Computed values

Formula & Case & Functional & Remark & Quadrupole coupling C_Q of ¹¹⁵In [MHz] \\
\hline
a-InGaO (In:Ga = 1:1) & In atom (bonded to 5 O and 1 H; to 6 O without the defect; 2.13 Å from the defect) at an O vacancy holding one H (charge +1; as H on metal; the missing O was bonded to 1 In and 2 Ga; nearest metals Ga at 1.8 Å, Ga at 2.2 Å, In at 2.5 Å, Ga at 2.8 Å and In at 3.6 Å) & HSE06 on r²SCAN geometries & such values missed their lab check, which had only other elements; a learned potential made the glass & 261 \\
InGaZnO4 (amorphous, low density, 5.24 g/cm³) & In atom (bonded to 5 O at 2.05 to 2.23 Å), undefected host, quenched structure no. 3 & LAK on r²SCAN geometries & such values missed their lab check, which had only other elements; a learned potential made the glass & -263 \\